Simulation summary

## [MnCl(H2O)5]+ in water, octahedrally coordinated, sextet spin state
B3LYP-D4/C-PCM with no outer waters results
O-H bond length of the most positive H: 0.971 Å
zero-point energy: 315.5 kJ/mol
coordination number of Mn: 6

## isolated neutral Mo–Au atom pair, lowest-lying state found, measured from the free-atom dissociation limit
scalar-relativistic r2SCAN results
remark: not checked against measurements
interaction energy (2.4 Å apart): -2.162 eV

## wurtzite AlN, complex formed by aluminum-site zirconium and hydrogen at an interstitial site (Zr(Al)–H(i)), most stable geometry for each charge state
DD-r2SCAN results
remark: the pair may not be bound; not checked against measurements
transition level above valence band (+2/0): 2.88 eV
pressure coefficient of the transition level's height above the valence band (+2/0): 3 meV/GPa
pressure coefficient of the transition level's depth below the conduction band (+2/0): 41 meV/GPa

## a-InGaZnO4 cooled at a rate of 3 × 10¹² K/s, O atom (bonded to 1 In and 3 Zn; 2.95 Å from the defect) at an O vacancy holding two H (charge +2; as one H on metal and a hydroxyl; the missing O was bonded to 1 In, 1 Ga and 1 Zn; nearest metals In at 2.0 Å, Ga at 2.0 Å, Zn at 2.5 Å, Zn at 2.9 Å and Ga at 2.9 Å)
r2SCAN meta-GGA results
remark: such values missed their lab check; a learned potential made the glass
quadrupole coupling C_Q of ¹⁷O: -2.98 MHz
field-gradient asymmetry η: 0.73

## atomic O adsorbed on W(110), with half a layer of O in threefold hollows (2×1), adsorbate surface density 0.88 × 10¹⁸ m⁻²
RPA@PBEsol//r2SCAN+rVV10 results
remark: not checked against measurements; a bond of the surface opens
adsorption energy (negative if bound): -6.22 eV

## CH2C(O)CHC(CH2)O on the (211) surface of rhodium
rev-vdW-DF2 results
remark: this method missed its lab check
formation energy (against CH4(g), H2O(g) and H2(g)): 4.27 eV

## gas-phase reaction Os(PF3)4 → Os(PF3)3 + PF3
a collision-limit estimate on PBE0-D3(BJ) results
remark: not checked against measurements; a ground state's spin is unsure
log10 of an upper bound on the high-pressure rate constant in s⁻¹ (200 °C): -5.6
log10 of an upper bound on the high-pressure rate constant in s⁻¹ (300 °C): -1.2
log10 of an upper bound on the high-pressure rate constant in s⁻¹ (400 °C): 1.9

## RhSi (space group Pnma), randomly placed interstitial O atoms, 3.0 per 100 lattice sites
DFT (PBEsol) results
remark: many defects may have changed form on relaxing
density: 7.91 g/cm³
volume change from the perfect crystal with as many sites (uncertain by 0.5 points or more): 2.5 %

## θ-TaN(0001), with a full layer of NH in the places of the next N, surface N atom (bonded to H and 3 Ta; level with the surface's top heavy atom; one of 12 alike)
r2SCAN+rVV10 results
remark: an idealized termination
bond length N-H: 1.01 Å
bond length N-Ta: 2.09 Å

## unsupported 12-cation-layer (001) slab cleaved from ferroelectric o-Hf0.5Zr0.5O2 (Pca21), polar c axis, alternating Hf/Zr layers, bare surfaces named for the polarization before relaxation
r2SCAN+rVV10 results
remark: not checked against measurements; the film left that phase as it relaxed, and what it became depends on the search
effective coordination number in cation layer 1 (counted from the polarization's positive face): 4.7
effective coordination number in cation layer 2 (counted from the polarization's positive face): 5.8
effective coordination number in cation layer 3 (counted from the polarization's positive face): 6.4
effective coordination number in cation layer 4 (counted from the polarization's positive face): 6.5
effective coordination number in cation layer 5 (counted from the polarization's positive face): 6.6
effective coordination number in cation layer 6 (counted from the polarization's positive face): 6.5

## amorphous SiO2 with 1.4 free OH groups per nm², one impact of a neutral 15 eV Ar atom, incident along the normal, aimed at a point 0.1 Å from the highest Si atom, on a line that passes 1.28 Å from O at the top and 1.96 Å from H 0.1 Å above the top, slab at 0 K
r2SCAN molecular dynamics results
remark: not checked against measurements; one trajectory, not a mean; a learned potential made the glass
number of the slab's bonds left broken: 0.00

## the reaction Ti(CH3)* → Ti(CH2)* + H* on Al-terminated Al3Ti(110)
harmonic transition-state theory on rev-vdW-DF2 results
remark: this method missed its lab check on barriers; the program warned about an electronic state; the barrier may be too low, as DFT didn't follow the whole path
log10 of the backward rate constant in s⁻¹ (300 °C, per site at unit coverages): 8.0

## Al0.25Ga0.75N with Si3N4 films on its polar faces, N atom (bonded to 1 N at 1.61 Å and 3 Si at 1.74 to 1.99 Å; 1.6 Å from the defect's centre; 4.7 Å into the amorphous Si3N4 from the interface at the metal face (0001) of Al0.25Ga0.75N) at an N dangling bond (backed by two Si) (charge +1; 3.5 Å into the amorphous Si3N4 from the interface at the metal face (0001) of Al0.25Ga0.75N) in a stack
PBEsol ΔSCF on HSE06 geometries results
remark: atoms' shifts narrowly missed their lab check; one small model of the interface; includes this model's interface dipole
core-level N 1s binding-energy shift (relative to the mean line inside the Al0.25Ga0.75N without the defect): 2.72 eV
initial-state part of the N 1s shift (relative to the mean line inside the Al0.25Ga0.75N without the defect): 2.71 eV
final-state (screening) part of the N 1s shift (relative to the mean line inside the Al0.25Ga0.75N without the defect): 0.01 eV

## 4H-SiC, complex formed by carbon-site phosphorus and the carbon vacancy (PC–VC), 4H polytype, charge -1, on the C site with 4 Si at 1.88 to 1.90 Å, atom: Si with 2 C at 2.23 to 2.29 Å, 1 P at 2.28 Å and 3 Si at 2.30 to 2.46 Å, 2.3 Å from the defect
r2SCAN ΔSCF results
remark: such values missed their lab check; the frozen core may make Si's shifts 10 to 20% too large
core-level Si 2p binding-energy shift (relative to the same site in the perfect crystal): -1.35 eV
core-level Si 2p binding-energy shift (relative to the mean over Si's sites in the perfect crystal): -1.37 eV
initial-state part of the Si 2p shift (relative to the same site in the perfect crystal): -0.82 eV
final-state (screening) part of the Si 2p shift (relative to the same site in the perfect crystal): -0.53 eV

## regular Si-Si bond near the SiO2/Si(001) interface (model 3), 1.6 Å into the Si from interface 1, total charge 0, reaction: Si-Si + H2O → Si-OH + H-Si
RPBE results
remark: one path at one site in one model; may include a change elsewhere in the stack; not checked against measurements
energy of the initial state relative to the neutral site alone and H2O in the gas: 0.76 eV
energy of the transition state relative to the neutral site alone and H2O in the gas: 3.71 eV
energy of the final state relative to the neutral site alone and H2O in the gas: 0.62 eV

## Hf/N-terminated HfN(100) with adsorbed CH3N
rev-vdW-DF2 results
remark: this method missed its lab check; the program warned about an electronic state
formation energy (against CH4(g), NH3(g) and H2(g)): 0.69 eV